Computed values

Calculations on the (10-14) surface plane of rhombohedral InCrF6 (R-3) (terminated by F over F and InCrF2, from the bulk band edges) with HSE06 yield an electron affinity of 5.1 eV.

With HSE06, we obtain for the (001) surface plane of tetragonal Mg2HgCdS4 (I-42m) (terminated by half a plane of HgCd over 2 S, from the bulk band edges) an electron affinity of 4.2 eV.

Calculations on the (100) surface plane of orthorhombic Cs2MoS4 (caesium tetrathiomolybdate) (Pnma) (terminated by CsS over CsS2, from the bulk band edges) with r²SCAN+rVV10 yield an electron affinity of 3.3 eV.

With r²SCAN+U, we obtain for the (100) surface plane of cubic TiV2O4 (Fd-3m) (terminated by Ti over V2O4, from the bulk band edges) an electron affinity of 2.2 eV.

With HSE06, we obtain for the (100) surface plane of cubic BiIrSe (P2_13) (terminated by BiSe over Ir, from the bulk band edges) an electron affinity of 4.0 eV.

With r²SCAN, we obtain for the (11-1) surface plane of monoclinic Mg2PdF8 (C2/m) (terminated by F over F, from the bulk band edges) an electron affinity of 7.8 eV.

Calculations on the (01-12) surface of WMoF6 (R-3) (ending in half a plane of F over 2 F and WMo, from the bulk band edges) with HSE06 yield an electron affinity of 2.7 eV.

With r²SCAN, we obtain for the (10-11) surface plane of rhombohedral Ba3SrIrO6 (R-3c) (terminated by O over BaSr, from the bulk band edges) an electron affinity of 1.8 eV.

With HSE06, we obtain for the (010) surface plane of orthorhombic Gd2Si2O7 (gadolinium disilicate) (Pnma) (terminated by Gd over 2 O, from the bulk band edges) an electron affinity of -1.8 eV.

With HSE06, we obtain for the (111) surface plane of half-Heusler TiCoAs (terminated by As over Co, from the bulk band edges) an electron affinity of 3.9 eV.

Calculations on the (101) surface plane of stannite copper iron tin sulphide (terminated by half a plane of Sn over S, from the bulk band edges) with HSE06 yield an electron affinity of 4.4 eV.

Calculations on the (001) surface plane of monoclinic SrAgVO4 (P2_1/m) (terminated by O over Ag and V, from the bulk band edges) with HSE06 yield an electron affinity of 3.5 eV.

Calculations on the (010) surface plane of orthorhombic MgZn3O4 (Pmn2_1) (terminated by Zn2O2 over MgZnO2, from the bulk band edges) with HSE06 yield an electron affinity of 4.0 eV.

Calculations on the (20-1) surface of Ti3V2O9 (C2/c) (ending in O over Ti, O, O, O, Ti, O, V2O, O, Ti, O, O, O, Ti, O, O and O, from the bulk band edges) with HSE06 yield an electron affinity of 4.1 eV.

With r²SCAN+U, we obtain for the (100) surface of Zn2Ni3O8 (C2/m) (ending in Zn over 4 O, from the bulk band edges) an electron affinity of 5.8 eV.

Calculations on the (100) surface of Mg2TaN3 (C2/c) (ending in MgN over TaN, from the bulk band edges) with HSE06 yield an electron affinity of 1.7 eV.

Calculations on the (111) surface plane of orthorhombic LiBa2Cu3O6 (Fmmm) (terminated by half a plane of Cu over O, from the bulk band edges) with r²SCAN yield an electron affinity of 3.8 eV.

With r²SCAN, we obtain for the (10-10) surface plane of trigonal InSiO3 (P-31m) (terminated by 2 O over Si, from the bulk band edges) an electron affinity of 4.2 eV.

With r²SCAN, we obtain for the (010) surface plane of orthorhombic magnesium germanium nitride (terminated by N over MgGe, from the bulk band edges) an electron affinity of 2.6 eV.

Calculations on the (112) surface plane of tetragonal AgCuHgSiS4 (I-4) (terminated by S over AgCuHgSi, from the bulk band edges) with HSE06 yield an electron affinity of 5.7 eV.

With HSE06, we obtain for the (001) surface of Ga7AlO12 (P-1) (ending in O over 2 Ga, O and 2 O, from the bulk band edges) an electron affinity of 3.8 eV.

With r²SCAN, we obtain for the (010) surface plane of monoclinic Ba2RuF8 (C2/m) (terminated by 2 F over Ba2RuF4, from the bulk band edges) an electron affinity of 5.0 eV.

With r²SCAN, we obtain for the (11-20) surface plane of α-uranium tetrafluoride oxide (terminated by 2 F over F, from the bulk band edges) an electron affinity of 6.9 eV.

With r²SCAN+rVV10, we obtain for the (110) surface plane of tetragonal In3AlSb4 (I-42m) (terminated by Sb over 2 In, from the bulk band edges) an electron affinity of 4.2 eV.